| Formula | Symmetry | Functional | Sulfur 3p band centre (filled states only, valence band top at zero) [eV] |
|---|---|---|---|
| tetragonal zinc gallium sulfide ZnGa2S4 | P-42m, tetragonal | DFT (r2SCAN) | -2.40 |